Computed values

compound	case	theory	remark	result
hydroxylated α-cristobalite SiO2(101) (single silanols, 4.9 OH/nm²)	reaction O-GaCl2* + H2O → O-GaCl(OH)* + HCl (co-reactant's ligand exchange; following O-H* + GaCl3 → O-GaCl2* + HCl; the grafted Ga is bonded to one O and one OH of the surface), simulation cell of area 1.63 nm²	transition-state theory on r²SCAN+rVV10	this method missed its lab check on barriers; a higher saddle may lie on the way	log10 of the reaction rate per free site (s⁻¹) from the gas phase at 1 Torr and 200 °C -2.6; log10 of the reaction rate per free site (s⁻¹) from the gas phase at 1 Torr and 300 °C -1.8; log10 of the reaction rate per free site (s⁻¹) from the gas phase at 1 Torr and 400 °C -1.3; base-10 logarithm of the forward reaction rate constant (s⁻¹) from the adsorbed complex at 100 °C -5.3; base-10 logarithm of the forward reaction rate constant (s⁻¹) from the adsorbed complex at 200 °C -1.5; base-10 logarithm of the forward reaction rate constant (s⁻¹) from the adsorbed complex at 300 °C 1.0
Si(110), with one H on each top Si atom	etch step Br2(g) → Br (held as an anion, near the surface but with no covalent bond to it) + Br (on the site's own Si and its neighbour Si), with the surface's Si-Si (the named bond) parted (the first reaction of Br2 near the Si-Si chain bond of (*Si)(*SiH)SiBr2; once the site has reacted with 1 HBr), 1.25 nm² cell	transition-state theory on r²SCAN+rVV10	this method missed its lab check on barriers; another bond may react more easily	log10 of the reaction rate per free site in s⁻¹ from the gas phase at 1 Torr and 25 °C -1.6; log10 of the reaction rate per free site in s⁻¹ from the gas phase at 1 Torr and 250 °C 0.0; log10 of the reaction rate per free site in s⁻¹ from the gas phase at 1 Torr and 600 °C 1.0; log10 k (k in s⁻¹, reaction from the adsorbed state, 25 °C) 3.0; log10 k (k in s⁻¹, reaction from the adsorbed state, 250 °C) 7.1; log10 k (k in s⁻¹, reaction from the adsorbed state, 600 °C) 9.2
Ge(111), with one H on each top Ge atom	etch step (*Ge)SiH2(OH) + HCl(g) → *GeH + SiH2Cl(OH)(g) (HCl breaking the last Si-Ge back bond), 1.25 nm² cell	transition-state theory on HSE06-D3(BJ)//r²SCAN+rVV10 with a CCSD(T) cluster correction	r2SCAN+rVV10 missed its lab check on barriers	log10 of the reaction rate per free site in s⁻¹ from the gas phase at 1 Torr and 25 °C -20.0; log10 of the reaction rate per free site in s⁻¹ from the gas phase at 1 Torr and 250 °C -10.4; log10 of the reaction rate per free site in s⁻¹ from the gas phase at 1 Torr and 600 °C -5.2; log10 k (k in s⁻¹, reaction from the adsorbed state, 25 °C) -14.3; log10 k (k in s⁻¹, reaction from the adsorbed state, 250 °C) -3.0
amorphous Si3N4 with 4.3 F and 4.3 NH per nm²	etch step H(g) → H (on the site's neighbour N), with none of the surface's bonds parted (the first reaction of H• near the Si-N back bond (to *NH) of (*N)2(*NH)SiF), near the site: one N that starts bonded to H at 1.01, Si at 1.69 and Si at 1.71 Å, 1.16 nm² cell	transition-state theory on HSE06-D3(BJ)//r²SCAN+rVV10 with a CCSD(T) cluster correction	this method missed its lab check on barriers; another bond may react more easily; its edge-sharing tetrahedra may be unusually reactive; one patch of a glass that a learned potential made; one site of one small amorphous model; semilocal DFT tends to lower or remove radicals' barriers; the surface is metastable, as it has a lower form	log10 of the reaction rate per free site in s⁻¹ from the gas phase at 1 Torr and 25 °C -12.8; log10 of the reaction rate per free site in s⁻¹ from the gas phase at 1 Torr and 250 °C -5.2; log10 of the reaction rate per free site in s⁻¹ from the gas phase at 1 Torr and 600 °C -1.2